First-principles data

## Ba<sub>3</sub>Sr<sub>5</sub>Cu<sub>6</sub>Co<sub>2</sub>O<sub>24</sub> [Cm]
r2SCAN results
Ba 5d projected DOS at the Fermi level (states/eV per Ba atom): 0.023
Sr 4d projected DOS at the Fermi level (states/eV per Sr atom): 0.021
Cu 3d projected DOS at the Fermi level (states/eV per Cu atom): 0.33
Co 3d projected DOS at the Fermi level (states/eV per Co atom): 0.40
O 2p projected DOS at the Fermi level (states/eV per O atom): 0.46

## Ca<sub>4</sub>ScHf<sub>3</sub>As<sub>8</sub> [R-3m]
r2SCAN results
Ca 3d projected DOS at the Fermi level (states/eV per Ca atom): 0.080
Sc 3d projected DOS at the Fermi level (states/eV per Sc atom): 0.086
Hf 5d projected DOS at the Fermi level (states/eV per Hf atom): 0.096
As 4s projected DOS at the Fermi level (states/eV per As atom): 0.002
As 4p projected DOS at the Fermi level (states/eV per As atom): 0.25

## Sr<sub>2</sub>Pd<sub>3</sub>AgZn<sub>4</sub> [P-4m2]
r2SCAN results
Sr 4d projected DOS at the Fermi level (states/eV per Sr atom): 0.48
Pd 4d projected DOS at the Fermi level (states/eV per Pd atom): 0.15
Ag 4d projected DOS at the Fermi level (states/eV per Ag atom): 0.043
Zn 3d projected DOS at the Fermi level (states/eV per Zn atom): 0.007

## perovskite-type DyRh₃B
r2SCAN results
Dy 5d projected DOS at the Fermi level (states/eV per Dy atom): 0.061
Rh 4d projected DOS at the Fermi level (states/eV per Rh atom): 0.96
B 2p projected DOS at the Fermi level (states/eV per B atom): 0.023

## LaMnPdSi<sub>2</sub> [I-4m2]
r2SCAN results
La 5d projected DOS at the Fermi level (states/eV per La atom): 0.34
La 4f projected DOS at the Fermi level (states/eV per La atom): 0.065
Mn 3d projected DOS at the Fermi level (states/eV per Mn atom): 0.30
Pd 4d projected DOS at the Fermi level (states/eV per Pd atom): 0.19
Si 3p projected DOS at the Fermi level (states/eV per Si atom): 0.22

## Sc<sub>3</sub>AgO [I4/mcm]
r2SCAN results
Sc 3d projected DOS at the Fermi level (states/eV per Sc atom): 0.38
Ag 4d projected DOS at the Fermi level (states/eV per Ag atom): 0.038
O 2p projected DOS at the Fermi level (states/eV per O atom): 0.009

## SrLaAu<sub>2</sub> [P4/mmm]
r2SCAN results
Sr 4d projected DOS at the Fermi level (states/eV per Sr atom): 0.62
La 5d projected DOS at the Fermi level (states/eV per La atom): 1.22
La 4f projected DOS at the Fermi level (states/eV per La atom): 0.16
Au 5d projected DOS at the Fermi level (states/eV per Au atom): 0.090

## Ag5AuZn6 [Cmmm]
r2SCAN results
Ag 4d projected DOS at the Fermi level (states/eV per Ag atom): 0.033
Au 5d projected DOS at the Fermi level (states/eV per Au atom): 0.055
Zn 3d projected DOS at the Fermi level (states/eV per Zn atom): 0.004